Computed values

Ta₂PtGe₂ (C2/m) was studied in vdW-DF3-opt2, where its calculated E_gap equals 0.00 eV.
the (110) CdHgS₂ surface (I4̄2d) (8.3 Å film) was studied in LDA, where its calculated E_gap equals 1.06 eV.
InAt₃ (C2/m) was studied in HSE06+D3, where its calculated E_gap equals 1.78 eV.
Within r2SCAN, CaTa3O8 (Cm) is found to have a calculated E_gap of 0.00 eV.
BeCdHg₃S₅ (P1) was studied in r2SCAN, where its calculated E_gap equals 0.90 eV.
Within LDA+SOC, La₂AsTe (Pmmn) is found to have a calculated E_gap of 0.00 eV.
Within LDA, the (001) surface of TlO4Br (Pnma) (7.6 Å film) is found to have a calculated E_gap of 2.36 eV.
Within PBEsol, a slab cut parallel to the (001) plane of ScTiIr (about 8 Å thick (on the ordered crystal's own axes)) is found to have a calculated E_gap of 0.00 eV.
Within v2-sregTM, the (100) IrAl₃ surface (P4₂/mnm) (6.5 Å film) is found to have a calculated E_gap of 0.00 eV.
BaThSb2 (R-3m) was studied in r2SCAN, where its calculated E_gap equals 0.33 eV.
the (112̄0) TaMoSi₂C₄ surface (P3m1) (4.7 Å film) was studied in r2SCAN, where its calculated E_gap equals 0.00 eV.
Within r2SCAN, the (100) surface of AlSiP3 (Pnma) (11.7 Å film) (remark: doubtful: the cells may differ in a second way, such as a distortion that only some of them made, so their differences needn't come from the stated change) is found to have a calculated E_gap of 0.32 eV.